[PET-OMAD-S (machine-learned potential)] intermetallic Au12Cu3Zn (#123), neutral point defect Cu_Au (site 5 of 5), 32-atom host supercell, chemical potentials taken from the elemental phases: formation energy = 0.05 eV
[HSE] MgZn4 (C2/m), neutral Mg vacancy, 30-atom cell, Zn-rich (remark: doubtful: it includes the strain energy of another functional's geometry): formation energy = 0.55 eV